First-principles data

We ran PET-MAD-S 1.6 (machine-learned potential) on the (110) surface of AgI (Fm-3m) (8.5 Å film) and found that its surface energy is 0.2 J/m2.

We ran DFT (PBE) on S substituting for N (next to 2 Hf and 4 Ti) in ordered Hf1.5Ti0.5CN (P4mm, #99) (1 in every 8 substituted) and found that its density of states within about 0.4 eV of the Fermi level is 0.216 states/eV per atom.

We ran PBE+D3(BJ) on N substituting for S (next to 3 W) in WMoS4 (P-6m2) (1 in 16) and found that its lattice constant a is 3.141 Å, its lattice constant c is 12.03 Å, its mean distance from the doped site to its 3 nearest neighbours is 2.014 Å and its change in volume per atom is -1.302 %.

When ordered Sn0.5Si0.5O2(010) (Cmmm, #65) (d_slab = 9.7 Å) is calculated with DFT (PBEsol), the ionization energy is 7.0 eV.

When a neutral vacant Cl site (site 1 of 2) in ordered RuCl1.5Br1.5 (Amm2, #38) (32-site supercell) is calculated with rVV10 (remark: doubtful: the average over energy may be far from the value at the Fermi level itself, and can even change the other way), the density of states within about 0.4 eV of the Fermi level is 0.637 states/eV per atom.

When GeBi2Te4 (R3m) is calculated with DFT (PBE), the hole mass (harmonic mean over directions) is 0.211 m_e.

When cubic perovskite barium titanium oxide is calculated with DFT (PBEsol), the energy of formation is -3.2 eV/atom. Experimentally, BaTiO3 (P4mm) has a formation enthalpy of -1659.8 kJ/mol (298 K).

When N substituting for C (next to 3 C and 1 Si) in SiC3 (R3m, #160) (-0.75% biaxial strain in the (0001) plane (cubic {111}), 1 in 21 substituted) is calculated with mBJ, the computed gap between filled and empty levels is 1.224 eV.